optB88-vdW//rev-vdW-DF2 run on CH on Al/Ir-terminated IrAl(110) (remark: the same calculation in rev-vdW-DF2 missed its lab check) finished: formation energy (against CH4(g) and H2(g)) = 1.54 eV